{"compound": "Ga3Al2P4Sb", "space_group": "Cm", "method": "PBEsol", "lowest optical phonon frequency at Γ (imaginary shown as negative) [cm-1]": 58.09}